DFT results

alpha-Al₂O₃ [R3̄c, rhombohedral], Ca–Cl defect pair (Ca_Al–Cl_O), charge +1, spin 1/2, about C1 symmetry, nucleus: Al with 6 O at 1.85 to 1.97 Å, 1.87 Å from the atom with the most spin / DD-PBE0 on HSE06 geometries (remark: the isotropic part lacks core polarization) / isotropic ²⁷Al hyperfine coupling a -12.7 MHz / axial ²⁷Al hyperfine coupling b (A∥ = a + 2b) 0.78 MHz